* EuH₆IrRb in No. 216: DFT (r2SCAN) electrons per atom (filled shells, Rb 4p) 6.0, band centre from the valence band top (filled shells, Rb 4p) -11.71 eV, electrons per atom (filled shells, Eu 5d) 1.1, band centre from the valence band top (filled shells, Eu 5d) -4.59 eV, electrons per atom (filled shells, Eu 4f) 7.0, band centre from the valence band top (filled shells, Eu 4f) -0.04 eV
* As₄CoRh₃ in No. 6: DFT (r2SCAN) plasma frequency 3.08 eV, rms Fermi velocity 4.38 ×10⁵ m/s, resistivity times mean free path 24.2 ×10⁻¹⁶ Ω m², lowest plasma frequency 2.14 eV, highest plasma frequency 4.02 eV, resistivity times mean free path along best axis 14.2 ×10⁻¹⁶ Ω m²